First-principles data

orthorhombic GaAgLa2S5 [#36] / r²SCAN / C44: 23.5 GPa / C55: 38.8 GPa / C66: 31.1 GPa
orthorhombic RhCo2W [#38] / r²SCAN / density of states at the Fermi level: 0.51 per eV per atom